## triclinic C4H6CdClN3O3S (10-1) surface (P-1), O (out of OH) termination above H (out of HS), S (out of HS), CO2H, H (out of OH) and C, from the bulk band edges
r2SCAN+rVV10 results
ionization potential (IP): 7.89 eV

## rhombohedral CaNbO3 (01-12) surface (R3c), O termination above Ca
DFT-r2SCAN results
vacuum work function: 1.69 eV

## tetragonal Ga2TeS2 (I4_1md), fluorine on the tellurium site (F_Te)
DD-RSH-CAM results
trap level E_t − E_v (+/0): 1.71 eV
trap depth E_c − E_t (+/0): 1.77 eV
trap level E_t − E_v (0/-): 1.89 eV
trap depth E_c − E_t (0/-): 1.60 eV

## Ruddlesden-Popper Sr2TiO4 (I4/mmm), O vacancy, site 4e at 0 0 0.16, in the growth that favours it most
r2SCAN with HSE06 band edges results
remark: further charges may be stable
midgap formation energy: -2.86 eV

## BaPd2Sb2 (P4/nmm), (101) surface, ending in PdSb over PdSb and 2 Ba
DFT-r2SCAN results
outward relaxation of surface Pd atoms relative to the slab center: -0.16 Å
outward relaxation of surface Sb atoms relative to the slab center: -0.03 Å

## monoclinic ordered Hf0.5Zr0.5O2 (Pc), magnesium–magnesium defect pair (Mg_Hf–Mg_Hf), ordered alloy
DFT-HSE06 results
remark: the host may rearrange around Mg_Hf–Mg_Hf(0)
total magnetisation (charge state 0): 0 μ_B

## monoclinic Bi(TeO3)I (210) surface (P2_1/c), TeO (out of BiTeO2) termination above half a layer of O, Te, half a layer of I, O, half a layer of O, half a layer of I, half a layer of O, BiO (out of BiTeO2) and Bi, from the bulk band edges
r2SCAN+rVV10 results
E_vac − E_CBM: 3.35 eV

## rhombohedral Li7TaO6 (R3), nickel on the lithium site (Ni_Li), Wyckoff site 9b, x = 0.02, y = 0.73, z = 0.56, growth conditions minimizing the defect formation energy
r2SCAN with HSE06 band edges results
midgap formation energy: 1.53 eV